DFT results

compound  symmetry  system  observed  functional  remark  result
NbTi2HfN4  P3m1  substitutional Bi on the Ti site (site 1 of 2), on 1 of 8 sublattice sites  -  WC  doubtful: it includes the strain energy of another functional's geometry  substitution energy 8.45 eV
ordered In0.5Al1.5O3  R3  substitutional Ga on the Al site (site 1 of 3), on 1 of 12 sublattice sites  -  PBE  -  unit-cell edge length a 5.020 Å; c 13.47 Å; average distance from the impurity site to the 6 nearest atoms 2.018 Å; relative variation of the volume per atom 0.701 %
cubic gallium phosphide  -  (110) slab, film thickness 9.6 Å  surface energy = 1.5 J/m² (single crystal, (110) face, indentation bend fracture)  r2SCAN  doubtful: it includes the strain energy of another functional's geometry  E_surf 0.91 J/m^2
InLa3  Fm-3m  -  -  LDA  -  mean density of states in a window of roughly ±0.4 eV centred on EF 1.730 states/eV per atom